Computed values

1. zircon-type HfSiO4, -0.5% (001) biaxial strain: DFT (r2SCAN) E_strain 0.858 meV/atom, mean in-plane stress σ_∥ (positive = tensile) -2.229 GPa
2. orthorhombic Ga4BPAs4 in Imm2, -1% (100) biaxial strain: DFT (PBEsol) E_strain 2.294 meV/atom, mean in-plane stress σ_∥ (positive = tensile) -1.825 GPa